Calculated properties

[r²SCAN + T-matrix and Boltzmann transport] BN (F-43m), Cu on B's site, charge -1, 1 unpaired electron, no free-carrier scattering, 1e20 defects/cm³ (remark: this method missed its lab check on dopants that give free carriers; the defect's scattering is probably a little low; leaves out scattering by the defect's spin or reorientation; rough, as its electronic state depends on the k-points; the force constants are rough): LTC at 300 K with the defect modelled solely by changes in interatomic force constants = 359 W/m-K
[PBEsol (partly with r²SCAN force constants) + T-matrix and Boltzmann transport] IGZO (R3m, No. 160), H-on-O substitution (H_O), 1 × 10²⁰ cm⁻³ defects of charge +1 on oxygen sites surrounded by 1 Ga and 3 Zn, ordered structural model, phonon scattering by carriers ignored (remark: the same calculation in r2SCAN missed its lab check on dopants that give free carriers; the defect's scattering is probably a little low; the real, disordered material conducts heat much less well): phonon thermal conductivity parallel to the c-axis at T = 300 K = 14.9 W/m-K
[r²SCAN + T-matrix and Boltzmann transport] monoclinic hafnium dioxide (P21/c, No. 14), Mg-on-Hf substitution (Mg_Hf), charge +1, 1 unpaired electron, no free-carrier scattering, 1e20 defects/cm³, axes a < b < c (remark: this method missed its lab check on dopants that give free carriers; the defect's scattering is probably a little low; leaves out scattering by the defect's spin or reorientation; the host's anharmonic force constants fit less well than usual; rough, as a distortion around the defect is nearly unstable): lattice thermal conductivity along the a axis at 300 K = 8.90 W/m-K, phonon thermal conductivity in the b direction at 300 K = 9.23 W/m-K, lattice thermal conductivity κL along c* at 300 K = 7.74 W/m-K
[r²SCAN + T-matrix and Boltzmann transport] monoclinic gallia, Mn-on-Ga substitution (Mn_Ga), octahedral Ga position, charge q = 0, spin moment 4 μB, defect density 1e20 cm⁻³, isotropic average (remark: this method missed its lab check; leaves out scattering by the defect's spin or reorientation): lattice thermal conductivity (T = 300 K, boundary mean free path Λb = 20 nm) = 5.84 W/m-K, lattice thermal conductivity (T = 300 K, boundary mean free path Λb = 100 nm) = 9.44 W/m-K, lattice thermal conductivity (T = 300 K, boundary mean free path Λb = 1000 nm) = 14.2 W/m-K